Relaxed structures from a DFT study of interstitial O near the interface of Hf0.5Zr0.5O2/SiO2 on Si(001)

They can include metastable forms and reference structures, such as a clean host or a free molecule. Learned potentials proposed many of the starting structures, and made any amorphous part.

A periodic cell (H4Hf17O131Si122Zr16), relaxed in r2SCAN:
290
Lattice="10.8885 0 0 0 10.8885 0 1.0861 -0.355 38.0228" pbc="T T T"
O 2.866 2.731 0.154
O 8.339 8.135 0.186
Si 4.05 3.852 0.29
Si 9.492 9.281 0.275
Si 1.605 1.732 0.429
Si 2.025 7.049 0.387
Si 4.116 9.399 0.423
Si 7.211 6.996 0.458
Si 7.531 1.801 0.597
Si 9.196 3.584 0.617
Si 2.84 0.057 1.625
Si 0.26 8.147 1.552
Si 8.51 0.024 1.734
Si 5.688 2.785 1.666
Si 3.052 5.464 1.727
Si 5.653 8.205 1.737
Si 8.309 5.402 1.777
Si 0.118 2.772 1.863
Si 4.284 1.383 2.987
Si 9.79 6.798 2.996
Si 1.545 9.534 3.009
Si 1.578 4.164 3.078
Si 4.364 6.813 3.129
Si 7.05 9.577 3.053
Si 9.804 1.305 3.209
Si 6.941 4.119 3.158
Si 5.644 0.031 4.391
Si 2.942 2.744 4.386
Si 8.363 2.719 4.445
Si 0.224 5.496 4.442
Si 2.93 8.194 4.392
Si 8.417 8.171 4.376
Si 5.661 5.476 4.541
Si 0.274 10.842 4.506
Si 1.622 1.378 5.801
Si 6.994 1.373 5.787
Si 4.265 4.09 5.809
Si 9.747 4.099 5.784
Si 7.072 6.843 5.815
Si 1.579 6.852 5.786
Si 4.3 9.548 5.773
Si 9.747 9.504 5.804
Si 8.373 0.005 7.122
Si 0.226 2.734 7.143
Si 5.649 2.737 7.147
Si 2.92 5.478 7.142
Si 5.675 8.197 7.149
Si 2.966 0.023 7.171
Si 8.406 5.456 7.174
Si 0.218 8.165 7.172
Si 4.327 1.387 8.536
Si 9.727 1.367 8.487
Si 1.573 4.122 8.504
Si 7.011 4.089 8.509
Si 4.304 6.815 8.502
Si 9.756 6.814 8.549
Si 1.581 9.535 8.51
Si 7.039 9.555 8.516
Si 11.066 -0.015 9.843
Si 5.704 0.032 9.882
Si 8.357 2.712 9.864
Si 2.965 2.79 9.851
Si 11.108 5.448 9.899
Si 5.658 5.451 9.874
Si 2.96 8.185 9.869
Si 8.378 8.184 9.891
Si 1.571 1.386 11.089
Si 9.692 4.089 11.212
Si 1.594 6.826 11.233
Si 6.998 6.822 11.237
Si 4.361 9.543 11.211
Si 7.037 1.366 11.303
Si 4.327 4.111 11.288
Si 9.716 9.543 11.283
Si 2.974 0.09 12.419
Si 11.068 2.661 12.452
Si 2.973 5.52 12.622
Si 8.346 5.465 12.593
Si 5.687 8.189 12.645
Si 11.118 8.179 12.597
Si 8.338 -0.032 12.714
Si 5.687 2.734 12.676
Si 1.537 4.046 13.73
Si 1.675 9.613 13.767
Si 4.288 1.316 13.949
Si 9.791 1.331 13.95
Si 9.739 6.82 13.951
Si 7.019 4.127 14.053
Si 4.26 6.927 14.063
Si 7.007 9.489 14.172
Si 2.632 2.521 15.084
Si 10.946 5.189 15.093
Si 0.565 0.19 15.187
Si 8.735 2.975 15.214
Si 3.284 8.778 15.244
Si 5.852 5.776 15.332
Si 5.1 10.405 15.263
Si 8.244 7.854 15.475
O 1.576 1.396 15.632
O 9.854 4.089 15.704
O 7.064 6.771 15.79
H 0.852 5.82 16.17
O 3.067 3.334 16.423
O 8.181 2.201 16.545
O 11.206 10.255 16.589
H 5.377 -0.049 16.663
O 5.098 5.431 16.737
O 2.494 8.653 16.71
O 8.915 8.12 16.959
Si 1.289 9.366 17.56
O 6.482 3.593 17.902
Si 7.855 2.745 18.035
Si 2.589 3.39 17.968
O 10.025 5.929 17.984
O 1.065 3.988 18.077
Si 5.303 4.674 18.14
Si 9.784 7.519 18.202
O 11.225 8.253 18.247
O 9.224 3.492 18.531
O 2.667 1.908 18.586
Si 10.503 4.516 18.644
O 3.822 4.219 18.654
O 1.973 10.265 18.719
O 7.426 1.546 19.003
O 5.92 5.606 19.314
Si 2.065 0.769 19.545
O 8.993 7.75 19.63
O 11.449 1.274 19.914
O 6.638 10.111 19.996
O 10.745 4.786 20.213
Si 7.514 0.577 20.28
O 9.11 0.275 20.446
Si 6.371 5.231 20.826
O 2.933 0.604 20.894
Si 10.372 1.043 21.072
O 7.826 4.593 21.089
Si 9.2 8.025 21.221
Hf 5.99 8.832 21.329
O 5.293 4.179 21.47
O 6.356 6.704 21.528
O 10.392 8.982 21.541
O 7.074 1.236 21.678
O 3.267 5.772 21.704
Zr 9.731 4.496 21.825
O 10.022 2.433 21.903
O 4.138 8.257 21.931
O 7.863 8.618 22.045
O 9.342 6.633 22.099
O 2.858 3.16 22.197
Si 3.9 4.379 22.233
O 1.542 7.686 22.184
O 11.007 0.298 22.369
Si 3.015 7.195 22.412
O 5.402 10.295 22.607
Hf 3.145 1.06 22.805
Zr 0.675 9.238 23.136
O 11.304 4.817 23.17
O 2.565 9.984 23.3
Zr 7.588 6.663 23.363
Hf 6.583 0.871 23.57
O 4.897 1.961 23.602
O 1.587 1.833 23.761
O 3.845 4.605 23.894
O 6.459 5.033 23.856
Hf 10.429 1.563 23.979
O 8.41 1.991 24.03
O 8.858 4.89 23.96
O 3.334 7.212 24.086
O 5.873 7.631 24.096
Hf 1.847 3.843 24.207
Zr 4.424 9.214 24.159
O 11.467 7.843 24.712
Zr 10.428 6.031 24.784
O 8.724 7.475 24.838
O 10.623 10.645 24.785
O 6.239 10.167 24.927
Hf 5.035 5.945 25.033
O 3.701 0.341 25.095
Zr 7.507 3.635 25.059
O 10.988 3.098 25.296
O 1.393 5.486 25.505
O 6.576 1.699 25.573
Zr 4.536 2.222 25.768
O 2.694 3.028 25.946
O 5.578 4.043 25.985
Hf 2.141 7.333 26.058
O 3.707 8.776 26.082
O 6.706 6.279 26.37
O 3.757 6.063 26.558
O 8.614 9.76 26.577
O 9.781 5.997 26.667
Hf 8.293 7.597 26.842
Hf 10.522 10.438 26.83
Zr 6.802 10.631 26.815
O 1.452 0.798 26.921
O 1.264 9.131 26.918
O 7.993 3.76 26.966
Zr 3.017 10.484 26.963
O 9.929 1.476 27.085
Hf 0.925 2.736 27.198
O 4.709 0.888 27.388
O 6.528 8.788 27.644
Zr 6.491 4.94 27.968
O 1.859 6.874 28.096
O 9.954 7.936 28.093
O 7.279 1.142 28.225
O 10.381 3.929 28.272
Hf 8.869 2.511 28.411
O 2.243 3.759 28.383
O 4.901 3.672 28.526
Zr 3.344 5.482 28.546
O 8.02 6.198 28.622
Hf 9.949 5.876 28.821
O 5.198 6.415 28.91
O 10.613 10.341 28.921
O 2.747 9.72 28.95
Zr 11.7 8.52 29.058
Zr 5.608 1.874 29.273
O 0.889 1.893 29.446
O 7.306 3.471 29.477
Hf 5.775 8.329 29.491
O 5.396 10.466 29.689
O 3.717 1.508 29.94
O 11.022 6.954 30.216
O 9.221 1.816 30.319
Hf 2.352 2.979 30.283
O 2.845 5.14 30.426
O 7.352 8.257 30.539
Hf 3.599 10.371 30.586
Zr 10.908 0.481 30.664
O 9.568 4.621 30.863
O 4.397 8.494 30.973
O 0.9 9.376 30.981
O 5.908 2.364 31.332
Zr 8.025 3.136 31.444
O 7.139 5.89 31.602
O 1.962 0.907 31.67
O 1.1 3.705 31.782
O 3.61 3.436 32.064
Si 10.615 4.511 32.087
Si 7.678 8.549 32.096
Hf 11.142 7.89 32.253
O 9.961 0.183 32.434
O 6.879 4.616 32.406
O 2.397 7.257 32.36
O 9.149 8 32.375
O 7.501 10.126 32.35
Zr 2.578 5.234 32.547
Si 4.876 2.594 32.584
O 11.224 5.852 32.727
O 7.89 1.774 32.824
O 3.182 9.882 32.764
O 4.241 1.148 32.988
O 4.762 6.063 33.007
O 6.422 7.887 33.007
Si 8.486 0.303 33.072
Si 2.731 0.519 33.071
Si 6.411 6.161 33.106
Hf 4.057 8.04 33.078
O 9.815 3.598 33.195
O 5.442 3.289 33.943
O 11.272 8.757 34.033
O 1.907 0.816 34.393
O 2.479 5.237 34.512
O 7.297 5.988 34.472
O 8.314 0.077 34.682
Si 10.007 3.47 34.855
O 3.435 7.661 34.931
O 11.533 2.921 35.205
O 9.326 7.532 35.338
O 3.5 2.538 35.438
O 8.819 2.535 35.399
O 9.654 4.955 35.378
Si 1.966 1.968 35.547
Si 5.129 2.789 35.47
Si 8.53 6.138 35.522
Si 2.477 6.484 35.547
Si 10.821 8.188 35.466
O 6.227 1.571 35.629
Si 7.842 1.26 35.684
O 11.861 7.009 35.844
O 5.459 3.806 36.707
O 10.87 9.267 36.711
O 1.88 1.261 37.004
O 2.906 5.897 37.002
O 7.862 6.069 37.007
O 8.175 0.787 37.181
H 5.843 9.617 37.232
H 10.77 3.643 37.31
O 4.12 7.905 37.976

A periodic cell (H4Hf17O131Si122Zr16), relaxed in r2SCAN:
290
Lattice="10.8885 0 0 0 10.8885 0 1.0861 -0.355 38.0228" pbc="T T T"
O 2.866 2.731 0.154
O 8.338 8.135 0.186
Si 4.05 3.852 0.289
Si 9.492 9.281 0.275
Si 1.605 1.732 0.429
Si 2.025 7.048 0.386
Si 4.115 9.398 0.423
Si 7.211 6.995 0.458
Si 7.531 1.8 0.597
Si 9.196 3.583 0.617
Si 2.839 0.056 1.626
Si 0.26 8.147 1.552
Si 8.51 0.023 1.734
Si 5.687 2.784 1.665
Si 3.051 5.463 1.727
Si 5.652 8.204 1.737
Si 8.309 5.402 1.777
Si 0.118 2.772 1.863
Si 4.284 1.382 2.987
Si 9.789 6.798 2.996
Si 1.544 9.534 3.009
Si 1.578 4.164 3.078
Si 4.363 6.813 3.129
Si 7.05 9.577 3.053
Si 9.803 1.304 3.209
Si 6.941 4.119 3.158
Si 5.643 0.031 4.391
Si 2.942 2.744 4.387
Si 8.362 2.719 4.445
Si 0.223 5.495 4.442
Si 2.93 8.194 4.392
Si 8.417 8.171 4.376
Si 5.66 5.476 4.541
Si 0.273 10.842 4.505
Si 1.621 1.378 5.801
Si 6.994 1.372 5.787
Si 4.264 4.089 5.809
Si 9.746 4.098 5.784
Si 7.071 6.843 5.815
Si 1.579 6.851 5.787
Si 4.299 9.548 5.773
Si 9.746 9.504 5.804
Si 8.372 0.004 7.122
Si 0.226 2.734 7.143
Si 5.648 2.737 7.147
Si 2.919 5.478 7.142
Si 5.674 8.196 7.149
Si 2.965 0.023 7.171
Si 8.405 5.456 7.174
Si 0.217 8.165 7.172
Si 4.326 1.387 8.536
Si 9.727 1.367 8.487
Si 1.572 4.121 8.504
Si 7.01 4.089 8.509
Si 4.303 6.815 8.503
Si 9.756 6.814 8.549
Si 1.58 9.534 8.51
Si 7.038 9.554 8.516
Si 11.066 -0.016 9.843
Si 5.704 0.032 9.882
Si 8.357 2.712 9.865
Si 2.964 2.79 9.851
Si 11.107 5.448 9.899
Si 5.657 5.451 9.874
Si 2.959 8.185 9.869
Si 8.378 8.184 9.891
Si 1.57 1.386 11.09
Si 9.691 4.089 11.212
Si 1.593 6.826 11.233
Si 6.997 6.822 11.238
Si 4.361 9.543 11.211
Si 7.036 1.365 11.303
Si 4.326 4.111 11.289
Si 9.715 9.543 11.283
Si 2.974 0.09 12.42
Si 11.068 2.661 12.452
Si 2.972 5.52 12.622
Si 8.345 5.465 12.594
Si 5.686 8.189 12.645
Si 11.117 8.178 12.597
Si 8.337 -0.032 12.714
Si 5.686 2.734 12.677
Si 1.536 4.046 13.73
Si 1.674 9.613 13.768
Si 4.287 1.316 13.949
Si 9.791 1.331 13.951
Si 9.738 6.82 13.951
Si 7.018 4.127 14.053
Si 4.259 6.927 14.063
Si 7.006 9.489 14.172
Si 2.632 2.521 15.084
Si 10.946 5.189 15.093
Si 0.564 0.19 15.187
Si 8.735 2.975 15.215
Si 3.283 8.778 15.244
Si 5.851 5.775 15.332
Si 5.099 10.405 15.263
Si 8.243 7.853 15.475
O 1.575 1.396 15.633
O 9.854 4.089 15.705
O 7.064 6.771 15.79
H 0.852 5.821 16.17
O 3.066 3.334 16.424
O 8.181 2.201 16.545
O 11.205 10.255 16.589
H 5.376 -0.049 16.663
O 5.097 5.431 16.737
O 2.493 8.653 16.71
O 8.914 8.12 16.96
Si 1.288 9.366 17.56
O 6.479 3.59 17.901
Si 7.854 2.744 18.035
Si 2.588 3.389 17.969
O 10.025 5.929 17.984
O 1.063 3.987 18.077
Si 5.302 4.673 18.14
Si 9.783 7.519 18.202
O 11.225 8.253 18.247
O 9.222 3.493 18.531
O 2.666 1.908 18.586
Si 10.502 4.516 18.644
O 3.82 4.219 18.654
O 1.973 10.264 18.719
O 7.425 1.545 19.004
O 5.921 5.604 19.314
Si 2.065 0.769 19.546
O 8.992 7.749 19.63
O 11.449 1.274 19.914
O 6.638 10.11 19.996
O 10.744 4.786 20.213
Si 7.514 0.576 20.28
O 9.11 0.274 20.445
Si 6.371 5.23 20.826
O 2.934 0.603 20.894
Si 10.372 1.042 21.072
O 7.826 4.592 21.09
Si 9.2 8.024 21.221
Hf 5.99 8.831 21.329
O 5.292 4.178 21.47
O 6.356 6.703 21.528
O 10.392 8.981 21.541
O 7.074 1.235 21.678
O 3.266 5.771 21.704
Zr 9.731 4.495 21.825
O 10.022 2.433 21.903
O 4.138 8.256 21.931
O 7.862 8.617 22.045
O 9.342 6.632 22.099
O 2.858 3.159 22.197
Si 3.9 4.378 22.233
O 1.542 7.685 22.184
O 11.007 0.297 22.369
Si 3.014 7.194 22.412
O 5.402 10.294 22.607
Hf 3.145 1.059 22.806
Zr 0.675 9.237 23.136
O 11.304 4.816 23.17
O 2.565 9.983 23.3
Zr 7.588 6.662 23.363
Hf 6.583 0.87 23.57
O 4.897 1.96 23.602
O 1.587 1.832 23.761
O 3.845 4.604 23.894
O 6.459 5.031 23.855
Hf 10.429 1.562 23.979
O 8.41 1.99 24.03
O 8.858 4.889 23.96
O 3.334 7.211 24.085
O 5.873 7.629 24.096
Hf 1.847 3.842 24.207
Zr 4.424 9.213 24.159
O 11.467 7.842 24.712
Zr 10.428 6.03 24.784
O 8.724 7.474 24.837
O 10.623 10.643 24.785
O 6.238 10.166 24.927
Hf 5.035 5.944 25.032
O 3.701 0.34 25.095
Zr 7.507 3.634 25.059
O 10.988 3.097 25.296
O 1.393 5.485 25.505
O 6.576 1.697 25.572
Zr 4.536 2.221 25.768
O 2.694 3.027 25.946
O 5.578 4.042 25.985
Hf 2.141 7.332 26.058
O 3.707 8.775 26.082
O 6.706 6.278 26.369
O 3.757 6.062 26.558
O 8.614 9.759 26.577
O 9.781 5.996 26.667
Hf 8.294 7.596 26.841
Hf 10.522 10.437 26.83
Zr 6.802 10.63 26.815
O 1.452 0.797 26.921
O 1.264 9.13 26.918
O 7.993 3.759 26.966
Zr 3.017 10.482 26.963
O 9.93 1.474 27.084
Hf 0.925 2.735 27.197
O 4.709 0.887 27.388
O 6.528 8.786 27.644
Zr 6.491 4.939 27.967
O 1.859 6.872 28.096
O 9.954 7.934 28.093
O 7.279 1.141 28.224
O 10.381 3.927 28.272
Hf 8.869 2.51 28.41
O 2.243 3.758 28.383
O 4.901 3.671 28.526
Zr 3.344 5.481 28.546
O 8.02 6.197 28.622
Hf 9.949 5.874 28.821
O 5.198 6.413 28.91
O 10.613 10.34 28.921
O 2.747 9.719 28.95
Zr 11.7 8.518 29.057
Zr 5.608 1.873 29.273
O 0.889 1.891 29.447
O 7.306 3.47 29.476
Hf 5.776 8.328 29.491
O 5.396 10.464 29.688
O 3.718 1.506 29.94
O 11.022 6.952 30.216
O 9.221 1.814 30.319
Hf 2.353 2.977 30.283
O 2.846 5.139 30.426
O 7.353 8.256 30.539
Hf 3.599 10.37 30.585
Zr 10.908 0.48 30.664
O 9.569 4.619 30.863
O 4.398 8.493 30.973
O 0.899 9.375 30.981
O 5.908 2.363 31.331
Zr 8.025 3.134 31.444
O 7.139 5.888 31.602
O 1.962 0.905 31.67
O 1.1 3.703 31.781
O 3.61 3.434 32.064
Si 10.616 4.509 32.086
Si 7.678 8.547 32.096
Hf 11.142 7.889 32.253
O 9.961 0.182 32.434
O 6.879 4.614 32.406
O 2.397 7.255 32.36
O 9.149 7.998 32.375
O 7.501 10.124 32.35
Zr 2.578 5.233 32.547
Si 4.876 2.592 32.584
O 11.224 5.851 32.726
O 7.889 1.772 32.824
O 3.182 9.881 32.764
O 4.241 1.147 32.988
O 4.763 6.062 33.007
O 6.422 7.885 33.006
Si 8.487 0.302 33.072
Si 2.731 0.518 33.071
Si 6.411 6.159 33.107
Hf 4.057 8.039 33.078
O 9.816 3.596 33.195
O 5.442 3.288 33.943
O 11.272 8.756 34.033
O 1.908 0.815 34.393
O 2.479 5.236 34.512
O 7.297 5.986 34.472
O 8.314 0.076 34.681
Si 10.007 3.469 34.855
O 3.435 7.66 34.93
O 11.534 2.92 35.205
O 9.326 7.531 35.337
O 3.501 2.537 35.438
O 8.82 2.533 35.399
O 9.654 4.954 35.378
Si 1.967 1.967 35.546
Si 5.129 2.788 35.47
Si 8.53 6.137 35.522
Si 2.477 6.483 35.546
Si 10.821 8.187 35.466
O 6.228 1.57 35.629
Si 7.842 1.259 35.684
O 11.862 7.008 35.844
O 5.459 3.805 36.707
O 10.87 9.266 36.71
O 1.88 1.26 37.004
O 2.906 5.896 37.002
O 7.862 6.068 37.007
O 8.175 0.786 37.181
H 5.842 9.617 37.233
H 10.769 3.643 37.31
O 4.119 7.904 37.976

A periodic cell (H4Hf17O131Si122Zr16, charge -1, net moment 1 μB), relaxed in r2SCAN:
290
Lattice="10.8885 0 0 0 10.8885 0 1.0861 -0.355 38.0228" pbc="T T T"
O 2.881 2.776 0.243
Si 9.51 9.372 0.24
Si 4.03 3.931 0.266
Si 2.004 7.068 0.326
O 8.369 8.214 0.295
Si 1.625 1.757 0.429
Si 4.13 9.408 0.383
Si 7.294 7.013 0.5
Si 7.539 1.88 0.57
Si 9.249 3.63 0.615
Si 2.881 0.083 1.625
Si 0.28 8.208 1.551
Si 8.508 0.093 1.734
Si 5.701 2.865 1.67
Si 3.033 5.518 1.744
Si 5.671 8.226 1.725
Si 8.383 5.43 1.836
Si 0.138 2.793 1.889
Si 4.314 1.429 2.974
Si 9.839 6.855 3.015
Si 1.573 9.575 3.008
Si 7.062 9.614 3.035
Si 1.591 4.196 3.087
Si 4.372 6.854 3.126
Si 9.807 1.343 3.224
Si 6.967 4.163 3.176
Si 5.666 0.072 4.395
Si 2.964 2.775 4.398
Si 2.948 8.235 4.41
Si 8.432 8.214 4.385
Si 0.288 -0.015 4.513
Si 8.376 2.757 4.475
Si 0.25 5.533 4.47
Si 5.671 5.518 4.551
Si 1.633 1.412 5.806
Si 7.011 1.401 5.804
Si 4.284 4.122 5.818
Si 9.763 4.139 5.801
Si 1.607 6.884 5.805
Si 7.084 6.883 5.821
Si 9.765 9.537 5.814
Si 4.319 9.591 5.78
Si 8.391 0.033 7.143
Si 2.977 0.057 7.186
Si 0.241 2.766 7.16
Si 5.663 2.767 7.166
Si 2.942 5.505 7.165
Si 8.414 5.492 7.191
Si 0.232 8.194 7.19
Si 5.689 8.234 7.165
Si 9.743 1.397 8.504
Si 1.588 4.15 8.521
Si 7.024 4.119 8.525
Si 4.323 6.846 8.518
Si 1.595 9.565 8.524
Si 7.053 9.584 8.533
Si 4.336 1.418 8.551
Si 9.768 6.844 8.565
Si 11.079 0.011 9.864
Si 5.714 0.06 9.901
Si 8.369 2.739 9.886
Si 2.974 2.816 9.876
Si 5.67 5.478 9.897
Si 11.117 5.473 9.918
Si 2.972 8.212 9.888
Si 8.389 8.208 9.915
Si 1.581 1.41 11.112
Si 9.704 4.112 11.233
Si 1.604 6.85 11.248
Si 4.373 9.567 11.227
Si 7.046 1.391 11.321
Si 4.337 4.136 11.309
Si 7.011 6.844 11.26
Si 9.726 9.567 11.302
Si 2.983 0.11 12.445
Si 11.077 2.68 12.482
Si 2.978 5.544 12.643
Si 8.354 5.48 12.621
Si 11.126 8.195 12.618
Si 8.344 -0.012 12.735
Si 5.695 2.757 12.7
Si 5.696 8.213 12.667
Si 1.547 4.069 13.753
Si 1.683 9.627 13.784
Si 4.296 1.336 13.971
Si 9.796 1.345 13.972
Si 9.749 6.834 13.97
Si 7.025 4.143 14.08
Si 4.265 6.954 14.079
Si 7.016 9.507 14.193
Si 2.638 2.541 15.114
Si 10.955 5.205 15.126
Si 0.566 0.194 15.215
Si 8.733 2.977 15.253
Si 3.289 8.801 15.275
Si 5.112 10.429 15.288
Si 5.847 5.792 15.358
Si 8.256 7.866 15.501
O 1.576 1.408 15.618
O 9.859 4.097 15.696
O 7.067 6.789 15.782
H 0.87 5.838 16.191
O 3.061 3.337 16.45
O 8.18 2.192 16.563
O 11.218 10.263 16.605
H 5.397 -0.021 16.683
O 5.072 5.458 16.739
O 2.5 8.676 16.725
O 8.936 8.13 16.96
Si 1.298 9.383 17.606
O 6.471 3.615 17.83
Si 2.578 3.39 18.009
O 10.035 5.932 17.962
Si 7.833 2.758 18.061
O 1.053 3.99 18.07
Si 5.299 4.688 18.151
Si 9.79 7.516 18.227
O 11.235 8.251 18.244
O 9.213 3.508 18.505
O 2.665 1.909 18.61
O 3.817 4.234 18.655
Si 10.495 4.525 18.672
O 1.988 10.284 18.739
O 7.361 1.587 19.03
O 5.937 5.617 19.293
Si 2.082 0.779 19.614
O 8.979 7.747 19.618
O 0.569 1.274 19.938
O 6.621 10.119 19.98
O 10.738 4.801 20.219
Si 7.5 0.577 20.294
O 9.108 0.295 20.352
Si 6.377 5.252 20.827
O 2.955 0.606 20.938
O 7.823 4.586 21.037
Si 10.341 1.041 21.069
Si 9.194 8.032 21.223
O 5.28 4.205 21.434
Hf 5.983 8.868 21.363
O 6.377 6.733 21.494
O 10.407 8.975 21.48
O 3.251 5.776 21.643
O 7.107 1.2 21.709
O 4.13 8.259 21.837
O 9.98 2.434 21.875
Zr 9.712 4.487 21.856
O 7.876 8.649 22.041
O 9.324 6.634 22.079
O 1.548 7.714 22.117
O 2.86 3.162 22.191
Si 3.889 4.395 22.216
O 10.921 0.277 22.369
Si 3.013 7.204 22.354
O 5.345 10.339 22.602
Hf 3.196 1.082 22.887
Zr 0.67 9.229 23.121
O 11.293 4.792 23.152
O 2.548 9.986 23.318
Zr 7.583 6.69 23.372
Hf 6.53 0.892 23.616
O 4.914 2.025 23.588
O 1.556 1.817 23.729
O 6.452 5.07 23.809
O 3.819 4.659 23.855
O 8.842 4.87 23.922
Hf 10.4 1.539 23.994
O 3.327 7.224 24.021
O 5.862 7.662 24.043
O 8.378 1.985 24.052
Hf 1.859 3.818 24.195
Zr 4.404 9.233 24.162
O 11.451 7.791 24.642
Zr 10.402 5.988 24.792
O 8.718 7.451 24.849
O 10.605 10.629 24.784
O 6.243 10.149 24.911
Hf 5.019 5.967 25
O 3.74 0.373 25.092
Zr 7.48 3.629 25.055
O 10.969 3.083 25.282
O 1.378 5.453 25.481
O 6.525 1.686 25.622
O 2.689 3.009 25.905
O 5.567 4.077 25.898
Hf 2.116 7.299 26.009
O 3.679 8.73 26.024
Zr 4.56 2.27 26.084
O 6.689 6.24 26.341
O 3.728 6.032 26.521
O 8.583 9.703 26.605
O 9.755 5.931 26.656
Zr 6.754 10.573 26.832
O 1.435 0.773 26.918
Hf 8.26 7.553 26.87
O 1.204 9.073 26.852
Zr 2.98 10.42 26.927
Hf 10.473 10.425 26.854
O 7.967 3.694 26.953
O 9.894 1.458 27.11
Hf 0.863 2.688 27.181
O 4.736 0.644 27.448
O 6.448 8.717 27.63
Zr 6.438 4.832 27.913
O 1.778 6.784 28.029
O 4.958 3.224 28.148
O 9.903 7.86 28.104
O 7.278 1.034 28.273
O 10.369 3.872 28.281
O 2.264 3.578 28.373
Hf 8.832 2.443 28.522
Zr 3.209 5.41 28.513
O 7.971 6.115 28.595
Hf 9.916 5.822 28.824
O 2.849 9.523 28.777
O 5.126 6.221 28.894
O 10.667 10.293 28.879
Zr 11.707 8.504 29.001
Zr 5.552 1.623 29.358
O 7.23 3.455 29.462
Hf 5.707 8.26 29.494
O 11.663 1.758 29.556
O 5.35 10.359 29.793
O 3.627 1.361 29.965
O 11.042 6.92 30.188
Hf 2.232 2.851 30.34
O 9.102 1.787 30.395
O 2.702 5.014 30.356
O 7.366 8.294 30.432
Hf 3.379 10.18 30.597
Zr 10.796 0.361 30.807
O 9.482 4.628 30.784
O 4.26 8.318 30.87
O 1.329 9.365 30.851
O 9.786 9.234 31.167
O 5.726 2.601 31.321
Zr 7.789 3.347 31.485
Si 8.299 8.801 31.635
O 0.924 3.665 31.728
O 1.958 0.811 31.796
Si 10.493 4.513 32.038
O 7.203 5.15 32.141
Hf 11.191 7.879 32.128
O 3.34 3.307 32.152
O 2.188 7.333 32.423
O 7.674 10.091 32.377
Zr 2.435 5.262 32.501
O 8.662 7.444 32.519
Si 4.73 2.678 32.62
O 4.264 5.856 32.591
O 9.979 0.569 32.651
O 11.024 5.883 32.676
O 7.67 1.862 32.826
O 3.37 9.816 32.771
Si 7.361 6.487 33.031
Hf 4.197 7.759 32.976
Si 2.858 0.418 33.121
Si 8.43 0.466 33.088
O 4.302 1.193 33.129
O 6.205 7.593 33.078
O 9.72 3.67 33.236
O 5.344 3.454 33.93
O 11.035 8.827 33.927
O 2.057 0.662 34.496
O 2.241 5.203 34.534
O 7.705 5.912 34.519
O 8.209 0.201 34.699
Si 10.062 3.464 34.838
O 3.636 7.468 34.91
O 11.524 2.769 35.179
Si 5.076 2.927 35.436
Si 10.886 8.317 35.427
Si 1.992 1.901 35.528
O 3.472 2.593 35.516
O 8.809 2.65 35.465
O 9.966 4.93 35.535
Si 2.513 6.465 35.476
Si 8.816 6.08 35.642
O 9.471 7.536 35.566
Si 7.793 1.397 35.678
O 6.196 1.752 35.684
O 1.168 7.306 35.855
O 5.38 3.939 36.718
O 10.868 9.406 36.709
O 1.895 1.261 37.045
O 2.848 5.874 37.004
O 8.049 5.97 37.097
O 8.124 0.881 37.191
H 5.855 9.629 37.2
H 10.887 3.704 37.343
O 4.122 7.918 37.982
